Calculated properties

Crystal  Space group  Theory  Formation energy from the elements [eV per atom]
tetragonal Sr2TiVO6  #127  r2SCAN+U  -3.20
RbNiF4  P4/mmm  r2SCAN+U  -2.32
BaBeNpN3  Cmcm  r2SCAN  -1.29
triclinic Mo3Se2I2  #1  r2SCAN  -0.51
rhombohedral Th2Ta2Fe15  #166  r2SCAN  0.02
tetragonal Bi2Th3O7Se2  #129  r2SCAN+rVV10  -2.99
half-Heusler LuNiBi  #216  HSE06  -0.78
hexagonal SrZnSn  #187  r2SCAN  -0.58